First-principles data

r2SCAN+D3(BJ) predicts that mercury(I) sulfate (P2/c, #13) (ε_biax = -2% in the (001) plane) has a hole eff. mass (directional harmonic avg.) of 0.513 mₑ, a strain-induced change in total energy of 2.732 meV/atom and an average in-plane stress (tensile positive) of -1.088 GPa.